Calculations on a Sn-for-Mg substitution in ordered MgIn4.5Ga0.5 in P4/mmm (1-in-4 replacement) with PBEsol yield a ΔE_sub of 0.28 eV. With HSE06, we obtain for a Cl-for-S substitution in CdZn2STe2 in Imm2 (1-in-5 replacement) a ΔE_sub of 1.09 eV. With WC, we obtain for a Se-for-Te substitution in stannite-type Cu2CdSnTe4 (1-in-16 replacement) (remark: doubtful: it includes the strain energy of another functional's geometry) a ΔE_sub of -0.34 eV. Calculations on Zr substituting for Hf in Hf2Ge in I4/mcm (1 in 16) with rev-vdW-DF2 (remark: doubtful: it includes the strain energy of another functional's geometry) yield a ΔE_sub of -0.12 eV. Calculations on Ge substituting for Sn (site 2 of 3) in Ca2AgZn3Sn4 in C222 (1 in 12) with HSE06 (remark: doubtful: it includes the strain energy of another functional's geometry) yield a ΔE_sub of 0.11 eV. Calculations on a Li-for-S substitution (site 1 of 3) in ZrS3 in P2_1/m (1-in-24 replacement) with r2SCAN+D3(BJ) yield a ΔE_sub of -0.62 eV. Calculations on an As-for-O substitution (site 1 of 4) in TaVO5 in Pnma (1-in-20 replacement) with r²SCAN yield a ΔE_sub of 6.73 eV. Calculations on a La-for-Ba substitution (site 1 of 2) in BaAlGe in P6_3/mmc (1-in-16 replacement) with WC (remark: doubtful: it includes the strain energy of another functional's geometry) yield a ΔE_sub of -0.27 eV. With r²SCAN, we obtain for an Au-for-Ge substitution (site 2 of 3) in CaGeO3 wollastonite (1-in-6 replacement) (remark: doubtful: two programs disagree under PBEsol) a ΔE_sub of 7.46 eV. With LDA, we obtain for a Ti-for-In substitution (next to 3 As and 1 Sb) in ordered InAs0.875Sb0.125 in P-4m2 (1-in-16 replacement) (remark: doubtful: it includes the strain energy of another functional's geometry) a ΔE_sub of 0.48 eV. Calculations on a Co-for-Ni substitution (next to 12 Ni) in Ni7Sn in Fm-3m (1-in-28 replacement) with PBEsol yield a ΔE_sub of -0.04 eV. With r2SCAN-L, we obtain for a Ge-for-Si substitution in Fe2Al3Si in Fd-3m (1-in-4 replacement) a ΔE_sub of 1.00 eV.